DFT results

4H-SiC (space group P63mc), Ga on Si's site next to Ga on Si's site, 4H polytype, charge -1, spin 1/2, on the hexagonal site of Si and the hexagonal site of Si, about Cs symmetry, nucleus: C with 4 Si at 1.88 to 1.89 Å, 6.15 Å from the atom with the most spin, mean of 2 alike
functional: DFT-HSE06
principal ¹³C hyperfine value (smallest in size): 2.23 MHz
principal ¹³C hyperfine value (middle in size): 2.30 MHz
principal ¹³C hyperfine value (largest in size): 9.62 MHz
core-polarization part of the isotropic ¹³C hyperfine coupling: -2.67 MHz

C (space group Fd-3m), Ge on C's site next to N on C's site, charge 0, spin 1/2, about Cs symmetry, nucleus: C with 3 C at 1.49 Å, with the most spin
functional: DFT-HSE06
principal ¹³C hyperfine value (smallest in size): 112 MHz
principal ¹³C hyperfine value (middle in size): 113 MHz
principal ¹³C hyperfine value (largest in size): 318 MHz
core-polarization part of the isotropic ¹³C hyperfine coupling: -82.1 MHz